{"compound": "NiMn", "space_group": "#187", "method": "LAK", "remark": "doubtful", "computed band gap [eV]": 0.0, "experiment": "NiMn (L1_0, P4/mmm): band gap 0 eV (a metal, no gap)"}